formula	space group	method	lowest optical phonon at the zone centre (negative if imaginary) [cm⁻¹]
ordered NiGe0.5Si0.5	P21	PET-OMat-S (machine-learned potential)	87.57